Calculations on PH3 adsorbed on GaN(0001), with three Cl for every four top Ga atoms (coverage 0.95 per nm², intact) with r2SCAN+rVV10 (remark: the slab has an unscreened polarization field; at best metastable, as a reacted form is lower in r2SCAN+rVV10; a bond of the surface opens) yield a length of the shortest adsorbate-to-surface P-Ga bond of 2.44 angstrom and a largest P-H bond length change upon adsorption of -0.024 angstrom.